DFT results

Crystal & Space group & Functional & Remark & ω$_{max}$(Γ) [1/cm] \\
\hline
Zn2SeTe & P3m1 & PET-OMat-S (machine-learned potential) & without LO-TO splitting & 196 \\